formula, case, method, remark, zinc-67 quadrupolar coupling C_Q [MHz]
amorphous InGaZnO4 of low density (5.53 g/cm³), "Zn atom (bonded to 3 O; 2.61 Å from the defect) at interstitial H (charge -1; as a hydroxyl; nearest metals Zn at 2.6 Å, In at 2.8 Å, Ga at 2.9 Å, Ga at 2.9 Å and In at 3.1 Å)", LAK on r2SCAN geometries, "such values missed their lab check; a learned potential made the glass; it may ionize in a larger cell; metals trap two of the electrons, and in HSE06 such forms are almost never as stable as charge +1", 24.9